{"compound": "LiSrB3S6", "space_group": "Cc", "method": "r2SCAN", "electron polaron mass [m_e]": 6.4}
{"compound": "K2Li14Zr3O14", "space_group": "Immm, orthorhombic", "method": "r2SCAN", "electron polaron mass [m_e]": 2.3}
{"compound": "NaNiIO6", "space_group": "P312, trigonal", "method": "r2SCAN", "electron polaron mass [m_e]": 7.9, "hole polaron mass [m_e]": 13}
{"compound": "BaBi2O4", "space_group": "R-3m", "method": "r2SCAN+rVV10 and r2SCAN", "electron polaron mass [m_e]": 4.6}